Simulation summary

When Ho2O2Te (I4/mmm, #139) is calculated with r2SCAN+rVV10, the bulk modulus is 94 GPa.